1. TiNb7B8S8 (R3m): r²SCAN net magnetic moment 0.00 μB/atom
2. Ni2Pd2Bi3Sb (P-6m2, #187): r²SCAN net magnetic moment 0.00 μB/atom
3. CrB-type ScSi (Cmcm): r²SCAN net magnetic moment 0.00 μB/atom
4. Hf4Ni2C (Fd-3m, #227): r²SCAN net magnetic moment 0.00 μB/atom
5. insizwaite (PtBi2): r2SCAN+rVV10 net magnetic moment 0.00 μB/atom
6. Pd2TlIn2 (P-3m1): GGA-PBE net magnetic moment 0.00 μB/atom
7. HgZn (R-3m, #166): r2SCAN+rVV10 net magnetic moment 0.00 μB/atom
8. InSn2TaO8 (C2/m): r²SCAN net magnetic moment 0.00 μB/atom
9. Sr12O11 (P4/mmm, #123): r2SCAN+rVV10 net magnetic moment 0.00 μB/atom
10. Ba3P2H2 (P3m1, #156): r2SCAN+rVV10 net magnetic moment 0.00 μB/atom
11. YGaF6 (R-3, #148): r2SCAN+rVV10 net magnetic moment 0.00 μB/atom
12. fluorite-type BiO2: GGA-PBE net magnetic moment 0.00 μB/atom
13. LiAc2Rh3 (R-3m): r²SCAN net magnetic moment 0.00 μB/atom
14. Ti4VHTe4 (I4/m, #87): r²SCAN net magnetic moment 0.00 μB/atom
15. Er2MgCo2 (Cmmm, #65): r²SCAN (remark: 4f moments left out) net magnetic moment 0.00 μB/atom
16. DyNiC2 (Amm2, #38): r²SCAN (remark: 4f moments left out) net magnetic moment 0.00 μB/atom
17. Sr3CaTiO6 (R-3c, #167): r²SCAN net magnetic moment 0.00 μB/atom
18. LiMgHf2Si2 (P-4m2, #115): GGA-PBE net magnetic moment 0.00 μB/atom
19. GaCl (C2/m, #12): r2SCAN+rVV10 net magnetic moment 0.00 μB/atom
20. RaPtP (P2_13, #198): r²SCAN net magnetic moment 0.00 μB/atom
21. Li2Ce4N4Se3 (R-3m, #166): r2SCAN+rVV10 net magnetic moment 0.00 μB/atom
22. GdPtP (P-6m2): r²SCAN net magnetic moment 2.41 μB/atom
23. AlTaO4 (C2/m, #12): r²SCAN net magnetic moment 0.00 μB/atom
24. LaZrAs (P4/nmm, #129): GGA-PBE net magnetic moment 0.14 μB/atom
25. Cs2Pb2S3 (I2_13, #199): r²SCAN net magnetic moment 0.00 μB/atom
26. Li3AgTe2 (I-42d, #122): r²SCAN net magnetic moment 0.00 μB/atom
27. AcAl3C3 (Pm-3n): r²SCAN net magnetic moment 0.00 μB/atom
28. Cs3W2Co4As6 (I4/mmm, #139): r²SCAN net magnetic moment 0.00 μB/atom
29. beta-MgSO4: r²SCAN net magnetic moment 0.00 μB/atom
30. AcAgSi (I4_1md, #109): r²SCAN net magnetic moment 0.00 μB/atom
31. HfTa (Cmme, #67): r2SCAN+rVV10 net magnetic moment 0.00 μB/atom
32. IrCu7 (Fm-3m, #225): r²SCAN net magnetic moment 0.00 μB/atom